Simulation summary

1. clean Si(100)-p(2×2) surface with asymmetric dimers, surface Si atom (bonded to 3 Si, and to C of the adsorbate; 0.4 Å below the adsorbate-free surface's top heavy atom) beside intact adsorbed acetone, coverage 0.85 × 10¹⁴ cm⁻²: PBEsol ΔSCF on r²SCAN+rVV10 geometries Si 2p3/2 core-electron binding energy (CEBE) from the adsorbate-free substrate's vacuum level on a scale anchored to one measured line 104.30 eV, ΔBE(Si 2p3/2) vs. the substrate peak -0.04 eV